DFT results

## Y₂In₃Ge₃ (Pmmm, #47)
r2SCAN meta-GGA results
lightness (L*): 86
color coordinate a*: 1
CIE 1976 b* coordinate: 1
C* value in CIELAB color space: 1

## Mg3AuGa (C2/m)
r2SCAN meta-GGA results
lightness (L*): 89
color coordinate a*: -3
CIE 1976 b* coordinate: 1
C* value in CIELAB color space: 3

## Sc₂Pt₉Ge (P4/mmm, #123)
r2SCAN meta-GGA results
lightness (L*): 81
color coordinate a*: -1
CIE 1976 b* coordinate: -3
C* value in CIELAB color space: 3

## Rh₅IrPt₄ (P4/mmm, #123)
r2SCAN meta-GGA results
lightness (L*): 91
color coordinate a*: 0.00
CIE 1976 b* coordinate: 3
C* value in CIELAB color space: 3

## TiNiPt2 (P4/mmm)
r2SCAN meta-GGA results
lightness (L*): 84
color coordinate a*: -1
CIE 1976 b* coordinate: -4
C* value in CIELAB color space: 4

## La₂MgIr₄Ge₃ (P4̄m2, #115)
r2SCAN meta-GGA results
lightness (L*): 75
color coordinate a*: -4
CIE 1976 b* coordinate: 0.00
C* value in CIELAB color space: 4

## Sc₂RuGa₂ (C2/m, #12)
r2SCAN meta-GGA results
lightness (L*): 77
color coordinate a*: 2
CIE 1976 b* coordinate: 4
C* value in CIELAB color space: 5

## TiVAl₆ (P4/mmm, #123)
r2SCAN meta-GGA results
lightness (L*): 79
color coordinate a*: -4
CIE 1976 b* coordinate: 1
C* value in CIELAB color space: 4

## Mg₂NiIn₃ (Cmcm, #63)
r2SCAN meta-GGA results
lightness (L*): 85
color coordinate a*: 0.00
CIE 1976 b* coordinate: -3
C* value in CIELAB color space: 3

## La₂PdAu₃Al₄ (P4̄m2, #115)
r2SCAN meta-GGA results
lightness (L*): 77
color coordinate a*: 0.00
CIE 1976 b* coordinate: 0.00
C* value in CIELAB color space: 0.00

## Y₃Pt₂Zn₉ (Immm, #71)
r2SCAN meta-GGA results
lightness (L*): 81
color coordinate a*: 2
CIE 1976 b* coordinate: 6
C* value in CIELAB color space: 6

## Rh₂PtInB (P4/mmm, #123)
r2SCAN meta-GGA results
lightness (L*): 82
color coordinate a*: -5
CIE 1976 b* coordinate: 6
C* value in CIELAB color space: 7

## Ti2PdP2 (P63/mmc)
r2SCAN meta-GGA results
lightness (L*): 75
color coordinate a*: 3
CIE 1976 b* coordinate: 1
C* value in CIELAB color space: 3

## YPt2Sn2 (P4/nmm)
r2SCAN meta-GGA results
lightness (L*): 74
color coordinate a*: 6
CIE 1976 b* coordinate: 5
C* value in CIELAB color space: 8

## Au₂BiSb₃ (R3̄, #148)
r2SCAN+rVV10 results
lightness (L*): 84
color coordinate a*: 1
CIE 1976 b* coordinate: 0.00
C* value in CIELAB color space: 1

## Hf₃GaCN (P3̄m1, #164)
r2SCAN meta-GGA results
lightness (L*): 78
color coordinate a*: -1
CIE 1976 b* coordinate: 2
C* value in CIELAB color space: 2

## PdCr2S4 (Fd-3m)
r2SCAN meta-GGA results
lightness (L*): 64
color coordinate a*: -4
CIE 1976 b* coordinate: -4
C* value in CIELAB color space: 6

## Nb₆Mo (C2/m, #12)
r2SCAN meta-GGA results
lightness (L*): 81
color coordinate a*: 2
CIE 1976 b* coordinate: -1
C* value in CIELAB color space: 2

## SrCu₆Sn₆ (Immm, #71)
r2SCAN meta-GGA results
lightness (L*): 87
color coordinate a*: -1
CIE 1976 b* coordinate: 1
C* value in CIELAB color space: 1

## Ag₄Al₇ (Cm, #8)
r2SCAN meta-GGA results
lightness (L*): 90
color coordinate a*: 1
CIE 1976 b* coordinate: 0.00
C* value in CIELAB color space: 1

## Sc8Rh (I4/mmm)
r2SCAN meta-GGA results
lightness (L*): 75
color coordinate a*: 3
CIE 1976 b* coordinate: 12
C* value in CIELAB color space: 12

## SrCa₂In₂Ge (Cmcm, #63)
r2SCAN meta-GGA results
lightness (L*): 74
color coordinate a*: 1
CIE 1976 b* coordinate: -1
C* value in CIELAB color space: 1

## Zr₂NbFe₅B₂ (P4/mbm, #127)
r2SCAN meta-GGA results
lightness (L*): 81
color coordinate a*: -1
CIE 1976 b* coordinate: 0.00
C* value in CIELAB color space: 1

## Sr₂Cu₃InSn₄ (P4̄m2, #115)
r2SCAN meta-GGA results
lightness (L*): 77
color coordinate a*: -3
CIE 1976 b* coordinate: 0.00
C* value in CIELAB color space: 3